{"compound": "antipolar orthorhombic (Pbca) Hf₀.₅Zr₀.₅O₂ doped with 12.5 cat.% Er, charge-compensated by oxygen vacancies on 3.12% of the O sites", "system": "cell and ions relaxed to zero stress, single Hf₁₄Zr₁₄Er₄O₆₂ SQS cell", "method": "r²SCAN", "remark": "not checked against measurements", "energy difference from the polar Pca2_1 phase, E − E(Pca2_1) [meV per formula unit]": -0.7}
{"compound": "amorphous Ga-Zn oxide (Ga:Zn = 1:2)", "system": "Zn atom (bonded to 5 O; 3.26 Å from the defect) at interstitial H (charge -1; as H on metal; nearest metals Zn at 1.6 Å, Zn at 1.8 Å, Ga at 2.8 Å, Ga at 2.9 Å and Ga at 3.1 Å)", "method": "LAK on r2SCAN geometries", "remark": "such values missed their lab check; a learned potential made the glass; usually not the lowest form at this charge", "electric quadrupole interaction constant C_Q(⁶⁷Zn) [MHz]": 17.1}
{"compound": "pristine monoclinic HfO₂(1̄11)", "system": "one impact of a neutral 5 eV O atom, incident along the normal, on a line that passes 0.80 Å from O 1.2 Å below the top and 1.59 Å from Hf 1.2 Å below the top, slab at 0 K, at the moment of the greatest force on the projectile", "method": "r2SCAN+rVV10 on r2SCAN geometries", "remark": "not checked against measurements; one trajectory, not a mean", "relative potential energy (reference: substrate at rest, projectile far from the surface) [eV]": 2.57}
{"compound": "amorphous In-Ga-Zn-O (In:Ga:Zn = 2:1:1)", "system": "Ga atom (neighbours O at 1.84, 1.86 and 1.95 Å; nearest metal Zn at 2.83 Å; 1.81 Å from the defect) with the most spin in its sphere at an O vacancy (charge +1; the missing O was bonded to 1 Ga and 2 Zn; nearest metals Ga at 1.8 Å, Zn at 2.0 Å, Zn at 2.8 Å, Zn at 3.0 Å and Zn at 3.3 Å)", "method": "LAK on r2SCAN geometries", "remark": "not checked against measurements; a learned potential made the glass; the isotropic part lacks core polarization; this form is never the stable one in HSE06", "⁶⁹Ga Fermi-contact hyperfine constant [MHz]": 2303, "⁶⁹Ga principal hyperfine coupling (smallest in magnitude) [MHz]": 2223, "principal ⁶⁹Ga hyperfine coupling constant of intermediate magnitude [MHz]": 2224, "gallium-69 principal hyperfine parameter A of largest magnitude [MHz]": 2462}
{"compound": "Y₃Os", "space_group": "#62", "system": "after r2SCAN structural relaxation, unit cell with c < a < b", "method": "PBEsol", "Sharvin conductance per unit area through the (001) plane [×10¹⁵ S/m²]": 0.245, "Sharvin conductance per unit area through the (100) plane [×10¹⁵ S/m²]": 0.223, "Sharvin conductance per unit area through the (010) plane [×10¹⁵ S/m²]": 0.229, "Sharvin conductance per unit area through the (110) plane [×10¹⁵ S/m²]": 0.230, "Sharvin conductance per unit area through the (101) plane [×10¹⁵ S/m²]": 0.238, "Sharvin conductance per unit area through the (011) plane [×10¹⁵ S/m²]": 0.239}
{"compound": "process RhCl₂Br(g) + e⁻ → RhCl₂(g) + Br⁺(g) + 2e⁻", "method": "CCSD(T)//ωB97X-D3(BJ)", "remark": "not checked against measurements; a ground state's spin is unsure", "0 K thermochemical threshold energy [eV]": 13.32}
{"compound": "the gas-phase dissociative ionization e⁻ + MoO2Cl(NEtMe) → MoO2(NEtMe) + Cl⁺ + 2 e⁻", "method": "B2GP-PLYP-D3(BJ)//ωB97X-D3(BJ)", "remark": "not checked against measurements", "0 K thermochemical threshold energy [eV]": 17.39}
{"compound": "clean Si(100)-p(2×2) with buckled dimers", "system": "surface Si atom (bonded to 3 Si, and to N of the adsorbate; 0.4 Å below the adsorbate-free surface's top heavy atom) beside reacted SiH(NMe2)3 (split into C4H13N2Si (on Si) and C2H6N (on Si)), 0.85 nm⁻² coverage", "method": "r2SCAN on r2SCAN+rVV10 geometries", "remark": "other products may be lower", "Bader atomic charge q(Si) in the electronic ground state [e]": 0.36, "Bader charge on core-ionised Si, counting the hole's positive charge [e]": -0.52}